* amorphous In-Ga-O with In:Ga = 1:1, O atom (bonded to 2 In and 1 Ga; 3.70 Å from the defect) at an O vacancy (charge +2; the missing O was bonded to 3 In and 1 Ga; nearest metals In at 2.4 Å, In at 2.5 Å, Ga at 2.7 Å, In at 2.7 Å and Ga at 3.2 Å): r2SCAN (remark: such values missed their lab check; a learned potential made the glass; the structure isn't a minimum in HSE06) ¹⁷O quadrupole coupling C_Q (eQV_zz/h) 5.44 MHz, quadrupolar asymmetry parameter η_Q 0.18
* amorphous Ga-Zn-O with Ga:Zn = 5:1, O atom (neighbours Ga at 1.86 Å (which has 3 O), Ga at 1.87 Å (4 O), Ga at 2.18 Å (4 O); 2.77 Å from the defect) at an O vacancy with one H 2.4 Å away (charge -1; as H on metal; the missing O was bonded to 2 Ga and 1 Zn; the metals nearest to the vacant site are Ga at 1.5 Å, Zn at 1.7 Å, Ga at 2.1 Å, Ga at 2.6 Å and Ga at 2.9 Å): HSE06 on r2SCAN geometries (remark: such values missed their lab check; a learned potential made the glass; metals trap two of the electrons) ¹⁷O quadrupole coupling C_Q (eQV_zz/h) 5.69 MHz, quadrupolar asymmetry parameter η_Q 0.83
* amorphous In-Zn oxide (In:Zn = 1:2), O atom (bonded to 2 In and 2 Zn; 2.54 Å from the defect) at an O vacancy (charge 0; the missing O was bonded to 2 In and 2 Zn; nearest metals Zn at 2.1 Å, Zn at 2.2 Å, In at 2.3 Å, In at 2.6 Å and Zn at 3.3 Å): HSE06 on r2SCAN geometries (remark: such values missed their lab check; a learned potential made the glass; the sign means little, as η is near 1) ¹⁷O quadrupole coupling C_Q (eQV_zz/h) -3.00 MHz
* amorphous In-Zn oxide (In:Zn = 1:1), O atom (bonded to 3 In and 1 Zn; 3.62 Å from the defect) at an O vacancy (charge 0; the missing O was bonded to 1 In and 3 Zn; nearest metals In at 1.9 Å, Zn at 2.0 Å, Zn at 2.3 Å, Zn at 2.4 Å and In at 2.9 Å): LAK on r2SCAN geometries (remark: such values missed their lab check; a learned potential made the glass; it may ionize in a larger cell) ¹⁷O quadrupole coupling C_Q (eQV_zz/h) 2.46 MHz